DFT results

a vacuum-separated HfO₂ (110) slab containing 8 cation planes and constructed from the non-centrosymmetric orthorhombic structure (space group Pca2_1) (polar axis c, with 3 HF taken up on each face per 36 Å² cell) was studied in r²SCAN+rVV10 (remark: not checked against measurements), where its effective coordination number in cation layer 1 (counted from the surface, mean of both faces) equals 6.6, its effective coordination number in cation layer 2 (counted from the surface, mean of both faces) equals 6.6, its effective coordination number in cation layer 3 (counted from the surface, mean of both faces) equals 6.8 and its effective coordination number in cation layer 4 (counted from the surface, mean of both faces) equals 6.8.

a vacuum-separated Hf₀.₅Zr₀.₅O₂ (001) slab containing 12 cation planes and constructed from the non-centrosymmetric orthorhombic structure (space group Pca2_1) (polar axis c, Hf and Zr in alternate planes, with 2 H2O taken up on each face and 1 × (H⁺ taken off on the positive face and H⁺ added on the negative face) per 26 Å² cell) was studied in r²SCAN+rVV10 (remark: not checked against measurements), where its effective coordination number in cation layer 1 (counted from the polarization's positive face) equals 6.7, its effective coordination number in cation layer 2 (counted from the polarization's positive face) equals 6.8, its effective coordination number in cation layer 3 (counted from the polarization's positive face) equals 6.8, its effective coordination number in cation layer 4 (counted from the polarization's positive face) equals 6.8, its effective coordination number in cation layer 5 (counted from the polarization's positive face) equals 6.8 and its effective coordination number in cation layer 6 (counted from the polarization's positive face) equals 6.8.

a vacuum-separated ZrO₂ (110) slab containing 8 cation planes and constructed from the non-centrosymmetric orthorhombic structure (space group Pca2_1) (polar axis c, with 1 × (O added as a peroxide) on each face per 37 Å² cell) was studied in r²SCAN+rVV10 (remark: not checked against measurements), where its effective coordination number in cation layer 1 (counted from the surface, mean of both faces) equals 5.8, its effective coordination number in cation layer 2 (counted from the surface, mean of both faces) equals 6.9, its effective coordination number in cation layer 3 (counted from the surface, mean of both faces) equals 6.8 and its effective coordination number in cation layer 4 (counted from the surface, mean of both faces) equals 6.7.

an unsupported 8-cation-layer slab model of the (0001) surface of α-Al₂O₃ (corundum, R3̄c) (indexed on a 4.8 × 4.8 × 13.0 Å cell, with 2 H2O taken up on each face per 20 Å² cell) was studied in r²SCAN+rVV10 (remark: not checked against measurements), where its effective coordination number in cation layer 1 (counted from the surface, mean of both faces) equals 4.8, its effective coordination number in cation layer 2 (counted from the surface, mean of both faces) equals 5.8, its effective coordination number in cation layer 3 (counted from the surface, mean of both faces) equals 5.8 and its effective coordination number in cation layer 4 (counted from the surface, mean of both faces) equals 5.8.

Within r²SCAN+rVV10, a (100)-cut slab of B1-AlN (Fm-3m) with 5 cationic layers and vacuum on both sides (bare) (remark: not checked against measurements) is found to have an effective coordination number in cation layer 1 (counted from the surface, mean of both faces) of 5.0, an effective coordination number in cation layer 2 (counted from the surface, mean of both faces) of 6.0 and an effective coordination number in cation layer 3 (counted from the surface, mean of both faces) of 6.0.

Within r²SCAN+rVV10, a free-standing (11-20) film of 3 cation layers cut from hexagonal (P-3m1) La2O3 (indexed on a 3.9 × 3.9 × 6.1 Å cell, bare) (remark: not checked against measurements) is found to have an effective coordination number in cation layer 1 (counted from the surface, mean of both faces) of 4.1 and an effective coordination number in cation layer 2 (counted from the surface, mean of both faces) of 6.5.

an unsupported (101̄0) nanosheet of 3 cation layers taken from the wurtzite polymorph of GaN (P6_3mc) (bare) was studied in r²SCAN+rVV10 (remark: not checked against measurements), where its effective coordination number in cation layer 1 (counted from the surface, mean of both faces) equals 3.4 and its effective coordination number in cation layer 2 (counted from the surface, mean of both faces) equals 3.9.

Within r²SCAN+rVV10, the 3-cation-layer CeO₂(111) slab (fluorite, Fm-3m) in vacuum (bare) (remark: not checked against measurements) is found to have an effective coordination number in cation layer 1 (counted from the surface, mean of both faces) of 7.0 and an effective coordination number in cation layer 2 (counted from the surface, mean of both faces) of 8.0.

Within r²SCAN+rVV10, an unsupported (112̄0) nanosheet of 10 cation layers taken from the wurtzite polymorph of ZnO (P6_3mc) (with 1 × (O added as a peroxide) on each face per 29 Å² cell) (remark: not checked against measurements) is found to have an effective coordination number in cation layer 1 (counted from the surface, mean of both faces) of 3.1, an effective coordination number in cation layer 2 (counted from the surface, mean of both faces) of 4.0, an effective coordination number in cation layer 3 (counted from the surface, mean of both faces) of 4.0, an effective coordination number in cation layer 4 (counted from the surface, mean of both faces) of 4.0 and an effective coordination number in cation layer 5 (counted from the surface, mean of both faces) of 4.0.

a substrate-free (001) film of beta-Ga₂O₃ (C2/m) made up of 6 cationic layers (indexed on a 12.2 × 3.0 × 5.8 Å cell, 2×1 cell, with 1 NH3 taken up on each face per 37 Å² cell) was studied in r²SCAN+rVV10 (remark: not checked against measurements), where its effective coordination number in cation layer 1 (counted from the surface, mean of both faces) equals 4.9, its effective coordination number in cation layer 2 (counted from the surface, mean of both faces) equals 4.9 and its effective coordination number in cation layer 3 (counted from the surface, mean of both faces) equals 4.9.

Within r²SCAN+rVV10, a free-standing (010)-cut slab of Pbca TiO₂ (brookite) containing 7 layers of metal atoms (indexed on a 9.2 × 5.4 × 5.1 Å cell, bare) (remark: not checked against measurements) is found to have an effective coordination number in cation layer 1 (counted from the surface, mean of both faces) of 4.5, an effective coordination number in cation layer 2 (counted from the surface, mean of both faces) of 5.5, an effective coordination number in cation layer 3 (counted from the surface, mean of both faces) of 5.7 and an effective coordination number in cation layer 4 (counted from the surface, mean of both faces) of 5.7.